Computed values

r2SCAN+rVV10 gives InCuGeSe$_{4}$ in I$\bar{4}$, No. 82 a V/N of 25 Å3/atom.